Computed values

Within harmonic transition-state theory on rev-vdW-DF2, the transfer of one hydrogen atom from (CH3)2NNH2* to the surface, leaving CH3N(CH2)NH2*, on Mo(110) initially covered with 2.3 EtCp groups/nm² (1.75 nm² cell) (remark: this method missed its lab check on clean surfaces' barriers; any barrier to entering the layer is left out; may be too fast, as any rise to the separated fragments isn't counted) is found to have a log10 of the reactive sticking coefficient at 300 °C, neglecting site blocking by the layer of -4.0.